Within HSE06, SnSi3O8 (P3) (remark: doubtful: the cell and its end members may not have kept one structure) is found to have an energy of mixing from SiO2 and SnO2 in the P6322 structure of 8.716 meV/atom.